First-principles data

- intermetallic SrNiIrZn (R3m): DFT-r2SCAN spectral position of the reflectivity minimum 450 nm, R at the reflectance dip 42 %